First-principles data

At the PET-MAD-S 1.6 (machine-learned potential) level, a (001)-oriented RuGeSi surface (P4/nmm, no. 129) (16.1 Å slab) shows a surface energy per unit area of 0.99 J m⁻².

According to HSE, a (010)-oriented VMo3 surface (Immm, no. 71) (10.9 Å slab) (remark: doubtful: it includes the strain energy of another functional's geometry) has a surface energy per unit area of 3.26 J m⁻².

According to WC, the (100) surface of Ti2NbPd8 (C2/m) (13.2 Å film) (remark: doubtful: it includes the strain energy of another functional's geometry) has a surface energy per unit area of 2.21 J m⁻².

According to r²SCAN, a (001)-oriented HfZrCoAs surface (P21/m, no. 11) (14.0 Å slab) has a surface energy per unit area of 1.85 J m⁻².